DFT results

Calculations on LuScOs4 (space group P63mc) with WC (remark: doubtful: it includes the strain energy of another functional's geometry) yield a formation energy referenced to the P63/mmc phases of LuOs2 and ScOs2 of 2.188 meV atom⁻¹.